First-principles data

With r2SCAN+rVV10, we obtain for a surface O atom (bonded to H and Si, and to Hf of the adsorbate; level with the adsorbate-free surface's top heavy atom) beside the adsorbed product of the step O-Hf(NEtMe)3* + tBuOH → O-Hf(NEtMe)2(OtBu)* + HNEtMe (earlier: Hf(NEtMe)4 binds at O-H and loses NEtMe as HNEtMe) on (101)-oriented α-cristobalite SiO₂ with a single-silanol surface concentration of 4.9 × 10¹⁴ cm⁻² (adsorbed at an areal density of 0.61/nm²) (remark: the product may have lower forms) a bond length O-H of 0.97 Å, a bond length O-Si of 1.65 Å and a bond length O-Hf (to the adsorbate) of 2.53 Å.
With r2SCAN+rVV10, we obtain for a surface O atom (bonded to H and Hf, and to Hf of the adsorbate; level with the adsorbate-free surface's top heavy atom; one of 2 alike) beside intact adsorbed HfBr4 on am-HfO₂ with a surface OH concentration of 6.7 per nm² (adsorbed at an areal density of 0.84/nm²) (remark: one small patch, and a learned potential made the glass) a bond length O-H of 0.97 Å, a bond length O-Hf of 2.16 Å and a bond length O-Hf (to the adsorbate) of 2.14 Å.
Calculations on a surface O atom (bonded to H and Al, and to B of the adsorbate; 0.2 Å below the adsorbate-free surface's top heavy atom) beside intact adsorbed BF3 on amorphous Al2O3 with 7.2 OH per nm² (coverage 0.90 per nm²) with r2SCAN+rVV10 (remark: one small patch, and a learned potential made the glass; the surface is metastable, as it has a lower form; a bond of the surface opens) yield a bond length O-H of 0.96 Å, a bond length O-Al of 1.85 Å and a bond length O-B (to the adsorbate) of 1.53 Å.
Calculations on an O atom (bonded to H and C, and to Ti of the surface; donating an H bond to N) of intact adsorbed BuOH on clean TiN(100) slab (adsorbed at an areal density of 0.86/nm²) with r2SCAN+rVV10 yield a bond length O-H of 0.97 Å, a bond length O-C of 1.44 Å, a bond length O-Ti (to the surface) of 2.28 Å, a hydrogen-bond length from H to its acceptor (donated to N) of 2.23 Å and a height above the adsorbate-free surface's top heavy atom of 2.2 Å.